DFT results

With transition-state theory on HSE06-D3(BJ)//r2SCAN+rVV10, we obtain for (cyclopentadienyl)tris(dimethylamido)zirconium adsorbed on amorphous SiO2 surface with an OH density of 4.1 nm⁻² (1.45 nm² surface unit cell, gas-phase pressure of 10 Pa) (remark: not checked against measurements; one patch of a glass that a learned potential made; the slab has a lower form) a common logarithm of the fraction of sites occupied by the intact molecule at equilibrium at 250 °C, disregarding reactions of -4.7.